C at the O position neighboring Sc at the Hf position (C(O)–Sc(Hf)) in monoclinic HfO2 (net charge 0, oxygen site of coordination number 3, defect symmetry C1) was studied in RPBE at r2SCAN's lattice, where its carbon–oxygen bond distance in the defect center equals 1.397 angstrom.